| crystal | symmetry | theory | average atomic basin volume of thallium from Bader analysis [Å^3] | average atomic basin volume of arsenic from Bader analysis [Å^3] | average atomic basin volume of fluorine from Bader analysis [Å^3] |
|---|---|---|---|---|---|
| TlAsF4 | C2 | r²SCAN | 31.1 | 15.7 | 15.7 |